Computed values

SnO2 [P3221], on the lattice of TiO2 by PET-OMat-S (machine-learned potential) => lowest optical phonon frequency at Γ (imaginary shown as negative) 91.26 cm-1
orthorhombic ordered In0.25Ga0.25Al0.5Sb [Amm2] by PET-MAD-S 1.6 (machine-learned potential) => lowest optical phonon frequency at Γ (imaginary shown as negative) 33.24 cm-1
IrAl<sub>2</sub> [P4/mmm] by MACE-MPA-0 (machine-learned potential) => lowest optical phonon frequency at Γ (imaginary shown as negative) 161.7 cm-1
AgAlTe2 [P-3m1], +1.5% biaxial strain in the (0001) plane by PBEsol => lowest optical phonon frequency at Γ (imaginary shown as negative) 58.61 cm-1
rorisite (CaFCl) [P4/nmm] by r²SCAN => lowest optical phonon frequency at Γ (imaginary shown as negative) 147.1 cm-1
2H-Ag by r²SCAN => lowest optical phonon frequency at Γ (imaginary shown as negative) 67.48 cm-1
Ti<sub>4</sub>GaAl<sub>3</sub> [Cmmm] by PET-OMAD-S (machine-learned potential) => lowest optical phonon frequency at Γ (imaginary shown as negative) 144.6 cm-1
AlGaF<sub>6</sub> [R-3], +0.75% isotropic strain within the (0001) plane by PBE => lowest optical phonon frequency at Γ (imaginary shown as negative) 96.65 cm-1, direction-averaged optical dielectric constant 2.095, long-wavelength refractive index n<sub>∞</sub> averaged over polarisation directions 1.448, signed birefringence (n<sub>ε</sub> − n<sub>ω</sub>) 0.002